HSE06 with spin–orbit coupling gives holes in MgCd3S4 (P-43m) a S at carrier concentration 1e+18 cm⁻³ and T = 300 K of 608 uV/K, a S at carrier concentration 1e+19 cm⁻³ and T = 300 K of 411 uV/K, a S at carrier concentration 1e+20 cm⁻³ and T = 300 K of 226 uV/K and a S at carrier concentration 1e+21 cm⁻³ and T = 300 K of 84 uV/K. r²SCAN predicts that KCu3S2 (C2/m) has a mean on-site interatomic force constant (IFC) for K of 33 N/m, a mean on-site interatomic force constant (IFC) for Cu of 64 N/m and a mean on-site interatomic force constant (IFC) for S of 115 N/m. HSE06 with spin–orbit coupling gives free holes in Cs2HgPdCl6 (I4/mmm) a S at carrier concentration 1e+18 cm⁻³ and T = 900 K of 711 uV/K, a S at carrier concentration 1e+19 cm⁻³ and T = 900 K of 512 uV/K, a S at carrier concentration 1e+20 cm⁻³ and T = 900 K of 314 uV/K and a S at carrier concentration 1e+21 cm⁻³ and T = 900 K of 122 uV/K. r2SCAN and r2SCAN+rVV10 predicts that GeI2 (P63mc) has a wavenumber of the highest-lying longitudinal polar phonon of 188 cm-1. r²SCAN predicts that Ag2MgSnS4 (P-42m) has an ω_max of 370 cm-1, a highest LO phonon frequency at Γ of 370 cm-1, an average phonon wavenumber of 186 cm-1, a Debye temp. (from avg. phonon frequency) of 357 K, a width of the largest phonon bandgap of 22 cm-1 and a zero-point energy of 34.7 meV per atom. r²SCAN predicts that Li2GeF6 (P321) has a largest electro-optic tensor element rij of 0.15 pm/V, a maximum n³r of 0.43 pm/V and a max. EO figure of merit n³r/εr (εr parallel to the field) of 0.07 pm/V. r²SCAN predicts that ordered Ba1.5Ca0.5SnO3 (P-3m1) has a V/N of 19.1 Å³/atom. HSE06 with spin–orbit coupling predicts that free holes in ZnGa2TeSe3 (P1) has a peak relaxation-time-normalized power factor at 300 K of 7.4 ×10¹⁰ W/(m K² s), a peak relaxation-time-normalized power factor at 600 K of 24 ×10¹⁰ W/(m K² s) and a peak relaxation-time-normalized power factor at 900 K of 41 ×10¹⁰ W/(m K² s). r²SCAN gives RbIn(SeO3)2 (Pnma) (remark: without LO-TO splitting) an ω_max(Γ) of 846 cm-1. r²SCAN gives CdSiP2 (I-42d) a one-dimensional √⟨u²⟩ for Si at 0 K of 4.8 pm, a one-dimensional √⟨u²⟩ for Si at 300 K of 8.0 pm, a one-dimensional √⟨u²⟩ for P at 0 K of 4.8 pm, a one-dimensional √⟨u²⟩ for P at 300 K of 8.6 pm, a one-dimensional √⟨u²⟩ for Cd at 0 K of 4.4 pm and a one-dimensional √⟨u²⟩ for Cd at 300 K of 10.8 pm. r2SCAN with spin–orbit coupling gives CuCd2InS4 (I-42m) (remark: The undoped crystal's own electrons and holes change the coefficient by 10 μV/K or more up to 10¹⁸ per cm³ at 600 K and up to 10¹⁹ at 900 K, and the second set's often at heavier doping and lower temperature too. Those values, of which some even have their sign reversed, hang on the gap, and on giving electrons and holes the same relaxation time. r2SCAN usually makes a gap too narrow. HSE06 gives these bands a gap of 1.47 eV) an intrinsic Saa(600 K) of -402 uV/K, an intrinsic Saa(900 K) of -267 uV/K, a thermoelectric power of the undoped crystal parallel to the c axis at 600 K of -397 uV/K and a thermoelectric power of the undoped crystal parallel to the c axis at 900 K of -267 uV/K. r²SCAN predicts that MgZnGe2O6 (C2/c) has a u_rms(Mg) along a at 298 K of 0.079 Å, an RMS atomic displacement (Mg, b axis, 298 K) of 0.076 Å, a square root of the c-axis mean-square displacement (MSD) of Mg at 298 K of 0.072 Å, a u_rms(Zn) along a at 298 K of 0.100 Å, an RMS atomic displacement (Zn, b axis, 298 K) of 0.087 Å and a square root of the c-axis mean-square displacement (MSD) of Zn at 298 K of 0.078 Å.